Simulation summary

[r2SCAN+rVV10 with HSE06 band edges] Pnma GdScO3(100) deposited on Fm-3m CeO2(110) (remark: 4f levels left out): valence offset (film less substrate) = -0.64 eV, conduction offset (film less substrate) = 2.16 eV
[r2SCAN+rVV10 with HSE06 band edges] C2/c Ta2O5(100) deposited on Pnma GeS(100): valence offset (film less substrate) = -3.55 eV, conduction offset (film less substrate) = -0.55 eV
[r2SCAN+rVV10] P63/mmc Al5C3N(0001) on R-3 MgTiO3(0001): work of separation = 0.92 J/m², shortest distance across = 2.05 Å, interface dipole = 0.85 eV
[r2SCAN+rVV10] Fm-3m TiC(100) on Fm-3m CaF2(110) (remark: this method failed a lab check: work of separation): work of separation = 0.62 J/m²
[r2SCAN with HSE06 band edges] Co on top of SiO2 (remark: a learned potential made the glass; doubtful): hole barrier = 5.004 eV
[r2SCAN+rVV10] P-6m2 WN(10-10)/P21/c LaVO4(011) interface: shortest distance across = 2.01 Å, interface dipole = 0.72 eV
[r2SCAN+rVV10] Fdd2 Y3Ge5(001)/P4/nmm ThOSe(001) interface: shortest distance across = 2.96 Å, interface dipole = -0.49 eV
[r2SCAN meta-GGA] ScCo/AlP(001): interface energy = 0.31 J/m²
[r2SCAN+rVV10] Cm ScAl3N4(010) [wurtzite (11-20)]/F-43m SiGe(110) interface: work of separation = 2.16 J/m², shortest distance across = 1.75 Å, interface dipole = -1.98 eV
[HSE06 hybrid DFT] interfacial B impurity on an silicon lattice site, TiC(111) on 4H-SiC(000-1), 3.05 × 10¹⁴ atoms per square centimeter (remark: the cell has a built-in field; a lone dopant may differ; an idealized interface; the same calculation in r2SCAN failed its lab check on Si and Ge): electron barrier = 1.12 eV, hole barrier = 2.02 eV
[r2SCAN with HSE06 band edges] ZrSi/In2AsP(001) (remark: this method failed a lab check: a barrier's change between two contacts on one III–V crystal; this method failed a lab check: a barrier's change between two nitrides or other such compounds on Si or Ge): electron barrier = 0.01 eV, hole barrier = 0.74 eV
[r2SCAN+rVV10] Pnma LaInO3(001)/Pm-3m SrZrO3(110) interface: work of separation = 2.96 J/m², shortest distance across = 2.10 Å, interface dipole = -0.11 eV
[r2SCAN+rVV10] YTaO4(−111) covered by Cr(110): spacing = 1.30 Å
[r2SCAN+rVV10] Fddd TiSi2(111)/Cmcm MgTi2O5(001) interface: shortest distance across = 1.68 Å, interface dipole = 0.50 eV
[r2SCAN meta-GGA] La in place of Ge or Si at the interface of SiO2 on Si0.5Ge0.5(001), 1.62×10¹⁴ per cm² (remark: energies inside the insulator are largely the cost of charging the slab; a lone dopant may differ; an idealized interface; this method failed its lab check): energy relative to the main interface site (in place of Si, in the interior of Si0.5Ge0.5) = 2.73 eV, energy relative to the main interface site (in place of Si, in the sixth atomic layer of Si0.5Ge0.5) = 2.75 eV, energy relative to the main interface site (in place of Si, in the third atomic layer of Si0.5Ge0.5) = 2.78 eV, energy relative to the main interface site (in place of Ge, in the second atomic layer of Si0.5Ge0.5) = 3.20 eV, energy relative to the main interface site (in place of Si, in the second atomic layer of Si0.5Ge0.5) = 3.06 eV, energy relative to the main interface site (in place of Si, in the first atomic layer of Si0.5Ge0.5) = 0.00 eV
[r2SCAN+rVV10] Ru(0001) on GaN(10−10) (wurtzite structure) (remark: this method failed its lab check): work of separation = 2.55 J/m², work of adhesion (at most twice the metal's surface energy) = 2.55 J/m², contact angle = 102 degrees
[HSE06+SOC] In0.375Al0.625N/AlN (substrate: GaN(0001)): electron barrier from the first layer into the second = 1.765 eV, theoretical first layer's gap = 2.795 eV, theoretical second layer's gap = 5.080 eV
[r2SCAN+rVV10 with HSE06 band edges] single-layer HfS2 on a Mo(111) electrode (remark: this method failed a lab check: a barrier's change between two contacts, against spectra): electron barrier = 0.354 eV, hole barrier = 1.699 eV
[r2SCAN+rVV10 with HSE06 band edges] P-3m1 SrMg2N2(0001) deposited on P-3m1 SrZn2P2(0001): valence offset (film less substrate) = -0.46 eV, conduction offset (film less substrate) = 1.04 eV
[r2SCAN+rVV10 with HSE06 band edges] P63/mmc InGaO3(0001) contacted by Fm-3m YH2(111) (remark: this method failed a lab check: a barrier's change between two metals on one substrate): electron barrier = -0.45 eV, hole barrier = 3.74 eV
[r2SCAN with HSE06 band edges] Y3Si5/InGaP2(110) (remark: this method failed a lab check: a barrier's change between two contacts on one III–V crystal; this method failed a lab check: a barrier's change between two nitrides or other such compounds on Si or Ge): electron barrier = 0.50 eV, hole barrier = 1.23 eV
[r2SCAN+rVV10] baddeleyite-structured ZrO2(−111) covered by V(110): spacing = 1.28 Å
[r2SCAN+rVV10 with HSE06 band edges] P-4m2 CdZnTe2(100) [zincblende (110)] deposited on F-43m ScAuSn(110): valence offset (film less substrate) = -1.40 eV, conduction offset (film less substrate) = -0.03 eV
[r2SCAN+rVV10] Pmmn Cu3Sn(001)/I4/mmm TaNi2(001) interface: work of separation = 3.26 J/m², shortest distance across = 2.35 Å, contact potential = -0.56 eV